Simulation summary

| crystal | space group | theory | (ρλ)_max (worst transport axis) [×10⁻¹⁶ Ω m²] |
|---|---|---|---|
| Ca2PtAuAl4 | No. 38 | r2SCAN | 18.4 |